First-principles data

tetragonal Cs2Cd2Br5Cl in I4/mmm by LAK => energy of mixing from CsCdCl3 and CsCdBr3 in the Pm-3m structure 3.121 meV/atom